Computed values

1. Ca<sub>2</sub>O<sub>3</sub>Pd (Immm): r2SCAN electron mass (along b) 0.19 m_e, electron mass (along c) 2.2 m_e, electron mass (along a) 6.6 m_e
2. Rb<sub>4</sub>S<sub>4</sub>Sn (P-43n): r2SCAN+rVV10 band centre from the valence band top (filled shells, S 3p) -0.79 eV
3. V6WAl (Amm2): r2SCAN nearest neighbours (V–V) 2.53 Å, nearest neighbours (V–W) 2.61 Å, nearest neighbours (V–Al) 2.62 Å
4. HgLiNpO<sub>5</sub> (C2/c): r2SCAN elastic constant (C46) -0.2 GPa